First-principles data

ordered Ge0.5Si0.5O2 in Pmmm
functional: MACE-MPA-0 (machine-learned potential)
formation enthalpy: -2.25 eV/atom

Ga2InSc2N5 in Imm2
functional: DFT-PBE
remark: doubtful: it includes the strain energy of another functional's geometry
formation enthalpy: -0.65 eV/atom